Within PBEsol, the band of the antisymmetric Hf-Cl stretch of Cl bonded to Hf (one mode per cell) at the reacting site before the step O-HfCl3* + MeOH → O-HfCl2(OMe)* + HCl (earlier: HfCl4 binds at O-H and loses Cl as HCl) on α-cristobalite SiO2(101) with 4.9 single silanols per nm² (1.6 nm² cell) is found to have a mean length of the stretching bonds of 2.369 Å.